Computed values

1. iodine transfer to the surface (SiI₂* → SiI* + I*) on Si-terminated TaSi₂(101̄2) with an initial Si adatom density of 15.7 nm⁻², 1.53 nm² of surface per periodic cell: RPBE//rev-vdW-DF2 (remark: the barrier may be too high, as the path starts above the reactants' lowest state; counts from the reactant's rearranged layer; the top may be too high, as its layer is in a higher form than the reactant's; the layer is metastable) transition-state energy relative to the gas-phase reactant -1.08 eV
2. gas-phase ion-pair formation e⁻ + Rh(CO)(PMe3) → Rh(CO)⁻ + PMe3⁺ + e⁻: CCSD(T)//ωB97X-D3(BJ) (remark: not checked against measurements) thermochemical threshold Eth(0 K) 8.29 eV
3. methyl-terminated OSG (SiCOH) with Me/Si = 1.0 (Si₂₂C₂₂O₃₃H₆₆ cell), one NO molecule, at the bottleneck of one simulation cell, centered 2.22 Å from the nearest atom of the unperturbed glass, shortest guest–host contact O···H 2.39 Å: PBE0-D3(BJ) on r2SCAN+rVV10 geometries (remark: not checked against measurements; the glass is a bond-switching model; the search can miss sites where the gas takes an electron or reacts; the gas only turns or shifts at the saddle; the barrier is only a lower bound for its path; a lower path may be missing) ETS − E_gas for permeation (TS: highest point of the easiest path through the glass, gas: free-gas reference state) 0.19 eV, energy barrier for diffusion along the easiest path through the glass (highest point minus lowest-energy site) 0.39 eV
4. amorphous In-Ga oxide (In:Ga = 2:1), O atom (neighbours In at 2.15 Å (which has 5 O), In at 2.21 Å (5 O), In at 2.22 Å (5 O), In at 2.38 Å (6 O); 2.33 Å from the defect) at an O vacancy (charge 0; the missing O was bonded to 2 In and 1 Ga; nearest metals Ga at 1.6 Å, In at 2.0 Å, In at 2.6 Å, In at 3.1 Å and In at 3.4 Å), 1 eV broadening, energy scale calibrated to ZnO's measured peak: r2SCAN with half a core hole (remark: such values missed their lab check; a learned potential made the glass) O K-edge absorption onset at a cross section of 0.25 Mb 531.20 eV, O K-edge XAS centroid (528–548 eV) 537.70 eV, 1st peak energy in O K-XANES (of 2 peaks) 533.2 eV, energy position of oxygen K-edge XANES peak 2 of 2 538.8 eV
5. In₂O₃ (amorphous), In atom (bonded to 4 O; 3.90 Å from the defect) at an O vacancy (charge +2; the missing O was bonded to 4 In; nearest metals In at 2.2 Å, In at 2.6 Å, In at 2.7 Å, In at 2.8 Å and In at 3.6 Å): HSE06 on r2SCAN geometries (remark: such values missed their lab check, which had only other elements; a learned potential made the glass; includes a lasting rearrangement of the glass) quadrupole coupling constant C_Q of ¹¹⁵In 296 MHz
6. AlAs in F4̄3m, No. 216, substitutional In on the Al site at the Al-core 30° Shockley partial, Burgers vector 1/6⟨112⟩, line along ⟨110⟩, glide plane (111), core structure: glide set, with its core atoms paired along the line, one defect per 16.1 Å of line: HSE06 on r2SCAN geometries (remark: the same calculation in r2SCAN missed its lab check in Si) binding energy to the dislocation in charge state 0 (positive = attractive) 0.18 eV
7. sapphire (Al₂O₃), Mg-N pair (Mg_Al–N_O), charge -1, spin 1/2, about C1 symmetry, nucleus: O with 3 Al at 1.82 to 1.92 Å and 1 Mg at 1.97 Å, 2.88 Å from the atom with the most spin: r2SCAN on HSE06 geometries electric quadrupole interaction constant eQV_zz/h of O-17 2.33 MHz, Voronoi atomic spin population ρ 0.022 electrons
8. Zn(C2H5)2 adsorbed on Ir(111) precovered with 1.9 hfac per nm², 1.61 nm² cell, hfac: hexafluoroacetylacetonate: r2SCAN+rVV10//rev-vdW-DF2 (remark: the same calculation in rev-vdW-DF2 missed its lab check on clean surfaces) adsorption energy, with more negative values meaning stronger binding -2.59 eV
9. gas-phase oxidative addition of H₂O to IrCl₃ to form IrH(OH)Cl₃: transition-state theory with Eckart tunneling on PW6B95-D3(BJ)//ωB97X-D3(BJ) (remark: the same calculation in ωB97M-V missed its lab check on rates; may be far slower at low pressure; the pair may be trapped as a complex; strong spin-orbit coupling is left out) log₁₀ of the second-order rate constant (cm³ molecule⁻¹ s⁻¹) in the infinite-pressure limit at 100 °C -21.7, log₁₀ of the second-order rate constant (cm³ molecule⁻¹ s⁻¹) in the infinite-pressure limit at 200 °C -20.0, log₁₀ of the second-order rate constant (cm³ molecule⁻¹ s⁻¹) in the infinite-pressure limit at 300 °C -18.9, log₁₀ of the second-order rate constant (cm³ molecule⁻¹ s⁻¹) in the infinite-pressure limit at 400 °C -18.0
10. Si0.5Ge0.5(100)-(2×1), with one H on each dimer atom, then modified (added HF: 3.3 per nm²), recoil ejection of H from the surface, kick along the outward normal to the H atom, which has 1 H-Ge bond to the surface and lies 1.79 Å below the highest atom, 1.22 nm² cell at 0 K, one trajectory after a recoil of 3.356 eV: r2SCAN molecular dynamics H rise (t = 2.25 fs) 0.53 Å, H rise (t = 5.28 fs) 1.05 Å, H rise (t = 9.82 fs) 1.56 Å, H rise (t = 16.24 fs) 2.04 Å, H rise (t = 24.46 fs) 2.51 Å
11. wurtzite Al₀.₆₇Sc₀.₃₃N(0001) film sandwiched between two Mo(110) electrodes under short-circuit boundary conditions, 8 cation planes thick, ordered alloy with zigzag chains of the rarer cation, at +1% biaxial strain, bcc Mo strained to fit the film, abrupt single-domain model: TASK on r2SCAN+rVV10 geometries (remark: the same calculation in r2SCAN+rVV10 missed its lab check; includes any change in the interface's bonding) electron barrier change ΔΦn upon polarization switching (away from the electrode minus toward it) -0.34 eV
12. tetragonal P42/nmc ZrO₂ with Ga substituting 6.25% of the cation sites and charge-compensating vacancies on 1.56% of the O sites, εxx = εyy = -3% referred to the polar phase's (111) plane, this phase's own lowest-energy orientation, one SQS realization, Zr₃₀Ga₂O₆₃: DFT-PBEsol (remark: the same calculation in r2SCAN+rVV10 missed its lab check) energy relative to the antipolar Pbca film -58.5 meV per formula unit
13. amorphous HfO2 between Ti3AlC(001) electrodes, O atom (bonded to 3 Hf at 2.03 to 2.27 Å and 1 La at 2.28 Å; bonded to the added La; 3.4 Å into the amorphous HfO2 from the electrode's outer plane) at La on Hf's site (2.7 Å into the amorphous HfO2 from the electrode's outer plane) in a stack: r2SCAN ΔSCF (remark: atoms' shifts narrowly missed their lab check; one small model of the interface; the stack's own moments are left out; the shift's zero is unsure by a few tenths of an eV) EB(O 1s) − ⟨EB⟩(O 1s in defect-free amorphous HfO₂, 3–5.5 Å from the metal) -0.28 eV
14. otherwise H-covered Al₀.₅Ga₀.₅N(0001), reaction NH2* + H* → NH3(g) (recombinative desorption) at two neighbouring top atoms (Ga-NH2 and Ga-H), one top atom in four left bare, the rest capped with H, 1.02 nm² cell: transition-state theory on r2SCAN+rVV10 (remark: this method missed its lab check on barriers; one random arrangement of the alloy; the products lie above the transition state; the surface rearranged as it relaxed) log10 of the unimolecular rate constant in s⁻¹ from the start of the path, 700 °C 4.5, log10 of the unimolecular rate constant in s⁻¹ from the start of the path, 900 °C 6.2, log10 of the unimolecular rate constant in s⁻¹ from the start of the path, 1100 °C 7.3
15. alpha-quartz SiO₂, P-S pair (P_Si–S_O), lowest-energy structure taken separately for each charge: DFT-r2SCAN (remark: the pair may not be bound; not checked against measurements) relaxation volume of the defect with charge +2, electron chemical potential at the VBM 0.3 Å^3, relaxation volume for q = +2, EF at the CBM 30.2 Å^3
16. Mo in Im3̄m, No. 229, ordered alloy formed by replacing 1 out of every 16 Mo atoms with Si, Mo₁₅Si (Pm-3m), neutral cell, [100] uniaxial tension with lateral and shear stresses relaxed: DFT-r2SCAN strain energy at 1% tensile strain 1.7 meV/atom, strain energy at 2.5% tensile strain 10.1 meV/atom, strain energy at 5% tensile strain 38.0 meV/atom, strain energy at 7.5% tensile strain 80.1 meV/atom, strain energy at 10% tensile strain 132.3 meV/atom, strain energy at 12.5% tensile strain 190.2 meV/atom
17. wurtzite GaN in P6₃mc, No. 186, Li-Si pair (Li_Ga–Si_Ga), lowest-energy structure taken separately for each charge: DFT-HSE06 (remark: not checked against measurements) change in defect formation energy at -1.5% volumetric strain under hydrostatic deformation, charge state +1, Fermi level at the VBM -45 meV, change in defect formation energy at +1.5% volumetric strain under hydrostatic deformation, charge state +1, Fermi level at the VBM 33 meV, ΔE_form (-2% biaxial strain, (001) plane, q = +1, EF at VBM) -6 meV, ΔE_form (+2% biaxial strain, (001) plane, q = +1, EF at VBM) 61 meV, ΔE_form (-1% strain, uniaxial stress ∥ [100], q = +1, EF at VBM, most stable orientation) 13 meV, ΔE_form (+1% strain, uniaxial stress ∥ [100], q = +1, EF at VBM, most stable orientation) -6 meV
18. amorphous indium-gallium oxide (1:5 In:Ga), Ga atom (neighbours O at 1.87, 1.89 and 1.94 Å; nearest metal Ga at 3.00 Å; 1.69 Å from the defect) with the most spin in its sphere at an O vacancy with one H 2.1 Å away (charge 0; as H on metal; the missing O was bonded to 3 Ga; the metals nearest to the vacant site are Ga at 1.7 Å, Ga at 2.2 Å, Ga at 2.4 Å, Ga at 3.2 Å and Ga at 3.4 Å): HSE06 on r2SCAN geometries (remark: a learned potential made the glass; this form is never the stable one in HSE06) site-projected s spin magnetisation (PAW sphere) 0.202 electrons, atomic p spin population (PAW sphere) 0.129 electrons, net spin of d character in the atom's projector augmented-wave sphere 0.004 electrons
19. displacement of 2 H₂O from aqueous [V(H₂O)₆]³⁺ by one C₂O₄²⁻ ion to form [V(C₂O₄)(H₂O)₄]⁺, ligand, in any protonation state: oxalate: ωB97M-V/C-PCM//B3LYP-D4 with no outer waters (remark: the same calculation in ωB97M-V/SMD missed its lab check) log10 of the association constant at 25 °C 37.1
20. chlorine substituting for oxygen in amorphous gallium zinc oxide with Ga:Zn = 5:1, avg. over sites: DFT-r2SCAN (remark: a learned potential made the glass; not checked against measurements) trap depth Ec − Et (+1/-1) -0.22 eV
21. RuAl in Pm3̄m, No. 221, Hf randomly substituted for Al, c = 2.8/100 per lattice site, or 6% relative to Al sites only, static ions, directional average: r2SCAN + Kubo-Greenwood on PBEsol geometries residual resistivity ρ0 10.7 uOhm cm, residual resistivity per unit defect concentration 3.8 μΩ cm per % of sites
22. amorphous phase of GeSe₂, reaction Se-Se + HBr → Se-Br + H-Se of one molecule with one Se-Se bond, representative site, Se–Se bond 2.35 Å, attacked Se bound to 1 Se and 1 Ge, leaving Se bound to 1 Se and 1 Ge at 91° to the bond: r2SCAN on r2SCAN+rVV10 geometries (remark: not checked against measurements; a learned potential made the glass; includes a lasting rearrangement of the glass) initial-state energy (molecule next to the bond) referenced to the free gas and the bare glass 0.01 eV
23. interstitial hydrogen close to the interface between Al₂SiO₅ and GaN(0001), a-Al₂SiO₅ on N-face GaN(0001̄), interface 2, 2.8 Å into the a-Al₂SiO₅, 1 O neighbours for q = +1, 1 Al for q = -1: HISS (remark: one site in one model; not converged with the cell's size; its depth differs with its charge; the same calculation in HSE06 missed its lab check) +1/-1 CTL relative to the GaN VBM 3.44 eV
24. ZrC in Fm-3m, F migration by the interstitial mechanism, at rest F takes a site of C and pushes that atom out: PBEsol on rescaled r2SCAN geometries (remark: not checked against measurements; reaching this path from the most stable site may cost more) migration barrier for 3D diffusion without ZPE correction 3.35 eV, ZPE-corrected 3D migration barrier (ZPE from r2SCAN) 3.37 eV
25. hydroxylated monoclinic ZrO2(001), with 7.5 bridging OH per nm², after adsorbing 7.5 HCl per nm², 1.07 nm² cell: r2SCAN+rVV10 (remark: a rebuilt layer, which a real surface needn't reach) number of broken back bonds per cell 4
26. amorphous In-Ga oxide (In:Ga = 3:1), In atom (with a share of the trapped electrons; neighbours O at 2.04, 2.23, 2.25, 2.37 and 2.39 Å; nearest metal In at 2.87 Å; 1.96 Å from the defect) at an O vacancy (charge 0; the missing O was bonded to 3 In and 1 Ga; nearest metals In at 1.8 Å, In at 2.0 Å, Ga at 2.1 Å, In at 2.7 Å and Ga at 3.7 Å): DFT-r2SCAN (remark: such values missed their lab check, which had only other elements; a learned potential made the glass; it may ionize in a larger cell) quadrupole coupling constant C_Q of ¹¹⁵In -279 MHz, electric-field-gradient (EFG) asymmetry η 0.54
27. a free-standing (211) film of 5 cation layers cut from antipolar orthorhombic (Pbca) HfO2, indexed on a 10.0 × 5.2 × 5.0 Å cell, at +1.5% biaxial strain, bare: PBEsol on r2SCAN+rVV10 geometries (remark: not checked against measurements; it may have no barrier to the lower form; only metastable) surface energy γ (mean of both faces, relative to the equally strained crystal) 1.37 J m-2, energy relative to the unstrained bulk monoclinic (P21/c) phase 452.9 meV per cation, absolute vacuum-level difference between the two surfaces 0.00 eV
28. Ti in P6₃/mmc, No. 194, unsupported (101̄0) film with a thickness of 1.78 nm, made, atomic layers: 14, termination: Ti (both surfaces), as-cut outer layer spacing: 0.85 Å: DFT-r2SCAN (remark: this method missed its lab check on elements' work functions; magnetic here, unlike the bulk, perhaps spuriously; the density wasn't fully converged) work function 4.02 eV
29. Au segregant at the Ta-terminated Cu(111)/WC-type TaN(0001) coincidence interface, most stable site, solute coverage 1 atom per 0.66 nm², 4:3 coincidence cell, 30° rotation, TaN strained -0.6% and -0.6%: DFT-r2SCAN (remark: an idealized interface, with no sites tried inside the TaN) shortest Au-Cu distance from the solute 2.45 Å, shortest Au-Ta distance from the solute 2.62 Å, Bader charge of the Au solute -0.84 e, Voronoi cell volume of the Au solute 13.6 Å^3
30. reaction Hdmap* → dmap* + H* on Al-terminated NiAl(100), Hdmap: 1-dimethylamino-2-propanol, dmap: 1-dimethylamino-2-propoxide: rev-vdW-DF2 O-H bond length in the transition state (breaking bond) 1.21 Å, abs(ν_imag) at the TS, rigid slab 1228 cm^-1, net Bader charge of the adsorbate at the transition state -0.83 e, zero-point vibrational energy correction to the forward reaction barrier -0.17 eV
31. the gas-phase reaction Fe(PF3)5 → Fe(PF3)4 + PF3: ωB97M-V//PBE0-D3(BJ) (remark: this method missed its lab check) reaction Gibbs free energy at 700 K and 1 bar -7 kJ/mol
32. VN in P6̄m2, No. 187, solute Mg atoms, rich limits from the elemental reference phases or the onset of spontaneous vacancy formation, neglecting secondary compound phases: optB86b-vdW on r2SCAN geometries (remark: not checked against measurements; a structure wasn't relaxed in its final electronic state) equilibrium activation energy for diffusion by the interstitial mechanism, relative to its most stable site (V-rich limit) 8.38 eV, equilibrium activation energy for diffusion by the interstitial mechanism, relative to its most stable site (N-rich limit) 11.11 eV